crystal & space group & system & method & remark & theoretical energy band gap [eV] & observed \\
\hline
Ga₃Al₃N₂P₃As & Cm, No. 8 & - & HSE06 & - & 0.97 & - \\
BiCu₃Se₄ & Pmm2, No. 25 & - & HSE06 & - & 0.00 & - \\
BiCuO₃(100) & Pnma, No. 62 & t_film = 6.6 Å & HISS & doubtful & 0.34 & - \\
Ag₂Pt₃Ti & P2/m, No. 10 & - & MS-PBEl & - & 0.00 & - \\
PdTeI(001) & P4₂/mmc, No. 131 & t_film = 8.4 Å & PBEsol+DMFT & - & 0.00 & - \\
NiTeO₄(110) & Imma, No. 74 & t_film = 8.5 Å & HISS & not the ground state & 2.23 & - \\
AlBSb₂ & I4̄2d, No. 122 & - & HSEsol & - & 0.60 & - \\
Ga₂PdRu & - & (110)-cut slab, approx. thickness 9 Å, Al instead of the outermost Ga & HISS & - & 0.00 & - \\
LaRhP & P63/mmc & - & MS1 & - & 0.00 & LaRhP (phase not stated): band gap 0 eV (a metal, no gap) \\
Ga₇CdMg & Imm2, No. 44 & - & r²SCAN & - & 0.00 & - \\
Al₂PdLa₂(110) & C2/m, No. 12 & t_film = 8.4 Å & OFR2 & - & 0.00 & - \\
Al₂Te₃ (dialuminum tritelluride) & Cc, No. 9 & (010) surface plane, t_film = 12.7 Å & sX-LDA & - & 1.42 & bulk Al2Te3 (phase not stated): band gap 2.4 eV \\